{"formula": "amorphous InGaZnO4 (cooled at 270 K/ps)", "case": "O atom (bonded to 1 In and 2 Ga; 3.99 Å from the defect) at interstitial H (charge -1; as a hydroxyl; nearest metals Ga at 2.5 Å, Zn at 2.6 Å, Ga at 2.6 Å, In at 2.8 Å and Ga at 3.0 Å)", "xc": "r²SCAN", "remark": "such values missed their lab check; a learned potential made the glass; metals trap two of the electrons, and in HSE06 such forms are almost never as stable as charge +1; includes a lasting rearrangement of the glass", "quadrupole coupling C_Q of ¹⁷O [MHz]": 3.31, "field-gradient asymmetry η": 0.32}